With ωB97M-V//ωB97X-D3(BJ), we obtain for gaseous SiMe3(hfac) (name: (hexafluoroacetylacetonato)trimethylsilane) a C 2p component of the MO hosting the attached electron after geometry relaxation of the anion of 64 %, an O 2p component of the MO hosting the attached electron after geometry relaxation of the anion of 26 %, a F 2p component of the MO hosting the attached electron after geometry relaxation of the anion of 4 %, a weight of the relaxed anion's excess-electron orbital outside the span of the occupied free-atom shells of 4 % and a √⟨r²⟩ of the excess-electron orbital at the anion's equilibrium structure of 2.0 Å. Calculations on substitutional C on the Si sublattice with added H, close to the interface of SiO2 on 4H-SiC(11-20) (4H-SiC side, 6.8 Å from interface no. 1) with HSE06 hybrid DFT (remark: one site in one model; shallow levels aren't counted) yield a most stable defect charge state at the valence-band edge of 4H-SiC of 1 e and a thermodynamically stable charge state with the Fermi level at the 4H-SiC CBM of -1 e. With r2SCAN meta-GGA, we obtain for substitutional Ni on the Si site at the C core of the basal 90° Shockley partial dislocation in hexagonal carborundum (SiC) (space group No. 186) (4H polytype, Burgers vector 1/3⟨1-100⟩, line along ⟨11-20⟩, glide plane (0001), core structure: glide set, with the single-period reconstruction, one defect per 12.3 Å of line) (remark: this method missed its lab check in Si) a binding energy to the dislocation (positive = attractive) at a Fermi level 0.51 eV above the VBM of 1.40 eV and a binding energy to the dislocation (positive = attractive) at a Fermi level 2.07 eV above the VBM of 0.70 eV. Calculations on a surface O atom (bonded to H and Hf, and to Al of the adsorbate; donating an H bond to O; level with the adsorbate-free surface's top heavy atom) beside intact adsorbed Al(NMe2)3 on hydroxylated m-HfO2(-111) with terminal and bridging OH coverages of 2.3 and 2.3 nm⁻² (adsorbed at an areal density of 0.76/nm²) with r²SCAN+rVV10 yield a d_O-H of 0.97 Å, a d_O-Hf of 2.14 Å, a substrate–adsorbate bond distance d(O–Al) of 1.81 Å and a H-bond distance between its own H and the accepting O atom of 2.05 Å. Calculations on an O atom (bonded to 2 In and 1 Zn; 2.98 Å from the defect) at an O vacancy holding one H (charge -1; as H on metal; the missing O was bonded to 3 In and 1 Zn; nearest metals Zn at 1.7 Å, In at 1.9 Å, In at 2.0 Å, In at 2.4 Å and Ga at 3.7 Å) in amorphous In-Ga-Zn oxide (In:Ga:Zn = 2:1:1) with r2SCAN meta-GGA (remark: such values missed their lab check; a learned potential made the glass; it may ionize in a larger cell; metals trap two of the electrons, and in HSE06 such forms are almost never as stable as charge +1) yield a C_Q (e²qQ/h) of ¹⁷O of 3.12 MHz and a quadrupolar asymmetry of 0.65. Calculations on the ligand transfer F* + SnCl4 → Cl* + SnFCl3, which hands Cl to a top Si atom (originally bonded to 3 O and 1 F) on α-cristobalite SiO2(101) with 4.9 F per nm² (1.63 nm² cell) with RPBE//r²SCAN+rVV10 (remark: r2SCAN+rVV10 missed its lab check on barriers) yield an Ea from the adsorbed state of 2.02 eV, an energy of the TS referenced to the separated reactants of 2.26 eV, an ETS − E_products(ads) of 1.16 eV and an effective activation energy Ea,eff (largest uphill climb from any state to a later one, desorption included) of 2.26 eV. Calculations on the aqueous Ge(OH)3-F + HF reaction (Ge-F cleavage) (plus 3 explicit H2O, etchant conc. 1 M, proceeding associatively) with ωB97M-V/C-PCM//B3LYP-D4 (remark: this method missed its lab check) yield an overall free-energy barrier ΔG‡ (25 °C, largest climb from the reactants or any earlier minimum) of 25.4 kJ/mol and a lg(k/s⁻¹) per bond from Eyring theory at 25 °C and c(etchant) = 1 mol/L of 8.3. Calculations on the gas-phase Ir(C2H4)(acac) + CH3CH2I oxidative addition yielding Ir(C2H4)(C2H5)(acac)I (acac: acetylacetonate) with r²SCAN-D4//ωB97X-D3(BJ) (remark: the same calculation in ωB97M-V missed its lab check on activation energies; backside and radical paths weren't searched) yield a ΔH‡(298 K) relative to separated reactants on the singlet surface of -64.3 kJ/mol. Calculations on an O atom (neighbours Ga at 1.84 Å (which has 4 O), Zn at 2.11 Å (5 O), In at 2.18 Å (6 O), In at 2.20 Å (6 O)) in a-InGaZnO (In:Ga:Zn = 3:2:1) (sample 5, generated by quenching, no defect introduced, smeared by 1 eV, energy axis anchored to the peak position measured for ZnO) with LAK with a full core hole on r²SCAN geometries (remark: such values missed their lab check; a learned potential made the glass) yield an O K-edge onset energy (σ = 0.25 Mb) of 532.23 eV, a centre of gravity of the oxygen K-edge X-ray absorption spectrum over 528–548 eV of 538.43 eV, an energy of the 1st of 2 peaks in the oxygen K-edge X-ray absorption spectrum of 536.6 eV and a position of the 2nd of 2 oxygen K-edge absorption peaks of 541.6 eV. Calculations on the mean spectrum of 8 random O atoms in amorphous gallium zinc oxide with an atomic Ga:Zn ratio of 5:1 (sample 6, generated by quenching, no defect introduced, smeared by 1 eV, energy axis anchored to the peak position measured for ZnO) with r²SCAN with half a core hole (remark: not checked against measurements; a learned potential made the glass) yield a maximum cross section σ_max of the sole O K-edge absorption peak of 1.10 Mb. With RPBE on rescaled r²SCAN geometries, we obtain for interstitial H paired with Ru substituting for Al in cubic aluminium (Al) (space group No. 225) (pair at 1.72 Å in a cell of 108 lattice sites, no bridging host atoms, 3 Al in the first shell of H) (remark: not checked against measurements) a binding energy of the complex (positive if association is favoured) of -0.028 eV. Calculations on HF2⁻-mediated Zr–O bond scission in the ZrO2 model cluster Zr(OH)3-OZr(OH)3 in water (no extra explicit H2O, [etchant] = 1 M, pathway where the new group coordinates to the metal first) with r²SCAN-D4/SMD//B3LYP-D4 (remark: this method missed its lab check; the metal has fewer neighbors than in many solids, so may react far more easily than its film; the metal may hold too few waters; with so few waters the barrier may be far off; ωB97M-V's barriers on metals are below measured ones; forms with a further bridge, which can be much lower, were left out) yield an overall free-energy barrier ΔG‡ (25 °C, largest climb from the reactants or any earlier minimum) of 61.5 kJ/mol and a lg(k/s⁻¹) per bond from Eyring theory at 25 °C and c(etchant) = 1 mol/L of 2.0. Calculations on [WO4]2- + C2H5NO2 = [WO3(C2H3NO2)]2- + H2O (aqueous) (ligand, in any protonation state: acetohydroxamate) with ωB97M-V/C-PCM//B3LYP-D4 with no outer waters (remark: not checked against measurements, and ωB97M-V/SMD's mean absolute error on binding constants is 9.3 log units) yield a log K value for the reaction at 25 °C of 3.2. Calculations on an O atom (bonded to 1 In and 2 Ga; 3.16 Å from the defect) at interstitial H (charge +1; as a hydroxyl; nearest metals Ga at 2.4 Å, Ga at 2.8 Å, Ga at 2.8 Å, Zn at 2.8 Å and Ga at 2.9 Å) in a-InGaZnO (In:Ga:Zn = 1:2:1) with HSE06 on r²SCAN geometries (remark: such values missed their lab check; a learned potential made the glass; includes a lasting rearrangement of the glass) yield a C_Q (e²qQ/h) of ¹⁷O of 5.97 MHz. Calculations on RuCl2(CO)3* → RuCl2(CO)2* + CO* on C2H5-precovered Ru(0001) (3.9 C2H5/nm²) (A = 1.02 nm²) with RPBE//rev-vdW-DF2 yield an activation barrier relative to the adsorbed reactant of 0.65 eV, a transition-state energy relative to the gas-phase reactant of -0.70 eV and a ΔEa,app (covered − clean), with gas-phase reference states of 1.80 eV. Calculations on an added hydrogen atom in amorphous W2C (individual cell, highest-lying saddle on the easiest path for long-range transport, local environment: W at 1.75, 1.84, 2.12 Å) with r2SCAN meta-GGA (remark: a learned potential made the glass) yield an imaginary wavenumber of H with the host held fixed, lowest of its three modes of 780 cm-1, an intermediate of the three vibrational eigenfrequencies of the H atom in a static host of 1209 cm-1 and a vibrational frequency ν_max of H (highest of 3 modes, fixed host) of 1866 cm-1.